InMe3 adsorbed on amorphous SiO2 with 4.1 F per nm², coverage 0.69 per nm², intact / ωB97M-V//r2SCAN+rVV10 (remark: not checked against measurements; one small patch, and a learned potential made the glass; the surface is metastable, as it has a lower form) / E_ads (negative for stable adsorption) -0.63 eV
HCOOH adsorbed on CH3-terminated Si(111), with one CH3 on each top Si atom, undissociated, 0.87 molecules/nm² / ωB97M-V//r2SCAN+rVV10 (remark: not checked against measurements) / E_ads (negative for stable adsorption) -0.22 eV
MoOCl3 adsorbed on Mo(110) precovered with 23.2 B per nm², 1.12 nm² cell / RPBE//rev-vdW-DF2 (remark: the same calculation in rev-vdW-DF2 missed its lab check on clean surfaces) / adsorption energy (negative values indicate binding) -1.59 eV
AlMe2Cl adsorbed on hydroxylated α-Al2O3(0001), with 15.3 bridging OH per nm², undissociated, 0.73 molecules/nm² / rev-vdW-DF2//r2SCAN+rVV10 (remark: not checked against measurements; counts from the monomer, though the vapour can be largely dimers) / E_ads (negative for stable adsorption) -1.80 eV
Cl2 on amorphous HfO2 with 6.7 OH/nm², undissociated, 0.84 molecules/nm² / HSE06-D3//r2SCAN+rVV10 (remark: not checked against measurements; one small patch, and a learned potential made the glass) / E_ads (negative for stable adsorption) -0.59 eV
CH3CH(CH3)CH2CH(CH3)CH3 on the (0001) surface of ruthenium / RPBE//rev-vdW-DF2 (remark: the same calculation in rev-vdW-DF2 missed its lab check) / adsorption energy (negative values indicate binding) 0.56 eV / formation energy (reference species: CH4(g), H2(g)) 5.37 eV